First-principles data

crystal, symmetry, case, theory, result
hexagonal GaN, #186, "N primary knock-on atom (PKA), wurtzite structure, bonded to 4 Ga, 192-atom cell at 0 K, kicked along [0.45 -1 0.55 0.56], 32° from pointing at a bonded neighbour, on a line that passes 1.0 Å from the Ga atom 1.6 Å ahead, one trajectory after a recoil of 15.7 eV", r2SCAN molecular dynamics, PKA kinetic energy at t = 26.14 fs 2.01 eV; PKA kinetic energy at t = 39.17 fs 0.45 eV; PKA kinetic energy at t = 59.54 fs 0.79 eV; PKA kinetic energy at t = 87.34 fs 0.26 eV; PKA kinetic energy at t = 131.26 fs 0.15 eV; PKA kinetic energy at t = 197.24 fs 0.49 eV
SiC, F-43m, "recoiling C atom, bonded to 4 Si, 184-atom cell at 0 K, kicked along [-0.2 -1 -0.57], 29° from pointing at a bonded neighbour, on a line that passes 0.9 Å from the Si atom 1.6 Å ahead, one trajectory after a recoil of 35.7 eV", r2SCAN molecular dynamics, PKA kinetic energy at t = 2.35 fs 30.53 eV; PKA kinetic energy at t = 3.31 fs 25.04 eV; PKA kinetic energy at t = 4.84 fs 17.34 eV; PKA kinetic energy at t = 7.31 fs 18.08 eV; PKA kinetic energy at t = 10.6 fs 16.08 eV; PKA kinetic energy at t = 16.37 fs 3.19 eV